formula & system & functional & average effective coordination number of Nb & mean interatomic distance from Nb to its bonded neighbors [Å] & average effective coordination number of Hf & mean interatomic distance from Hf to its bonded neighbors [Å] & average effective coordination number of Ba & mean interatomic distance from Ba to its bonded neighbors [Å] \\
\hline
HfO2 in the antipolar Pbca structure, dual-substituted on the cation sublattice with 3.12% Ba and 6.25% Nb & 0 GPa, Hf29Nb2BaO64 quasirandom supercell, single configuration & r²SCAN+rVV10 & 6.6 & 2.048 & 6.8 & 2.135 & 7.0 & 2.490 \\